Compound  Space group  Functional  D(E) averaged from about 0.2 eV below to about 0.2 eV above EF [states/eV per atom]
orthorhombic iron diboride  Pmmn  vdW-DF-cx  0.297